First-principles data

Formula & Space group & System & Theory & Result \\
\hline
LuBiO₃ & Pnma & gap: HSE06, wavelength: 589, thickness: 500 & an independent-particle absorption spectrum (r2SCAN, shifted to HSE06's gap) & calculated energy of the absorption threshold above the fundamental gap 0.32 eV; variation of the optical absorption onset with polarisation 0.18 eV; linear absorption coefficient at a wavelength of 589 nm 0.00 per μm; theoretical maximum solar cell efficiency for a film 500 nm thick 0.0 %; 589 nm refractive index 2.36; Δn at 589 nm 0.069 \\
KAg₂BS₃ & P2/c & gap: HSE06, wavelength: 589, thickness: 500 & an independent-particle absorption spectrum (r2SCAN+rVV10, shifted to HSE06's gap) & calculated energy of the absorption threshold above the fundamental gap 0.42 eV; variation of the optical absorption onset with polarisation 0.40 eV; linear absorption coefficient at a wavelength of 589 nm 0.00 per μm; theoretical maximum solar cell efficiency for a film 500 nm thick 4.1 %; 589 nm refractive index 2.45; Δn at 589 nm 0.203 \\
Na2SrSe2 & P-3m1 & gap: G0W0, wavelength: 589, thickness: 500 & an independent-particle absorption spectrum (r2SCAN+rVV10, shifted to G0W0's gap) & calculated energy of the absorption threshold above the fundamental gap 0.01 eV; 589 nm refractive index 2.01; Δn at 589 nm 0.005 \\
LaB2O4Cl & C2 & gap: HSE06, wavelength: 589, thickness: 500 & an independent-particle absorption spectrum (r2SCAN, shifted to HSE06's gap) & calculated energy of the absorption threshold above the fundamental gap 0.06 eV; variation of the optical absorption onset with polarisation 0.05 eV; linear absorption coefficient at a wavelength of 589 nm 0.00 per μm; theoretical maximum solar cell efficiency for a film 500 nm thick 0.0 %; 589 nm refractive index 1.77; Δn at 589 nm 0.043 \\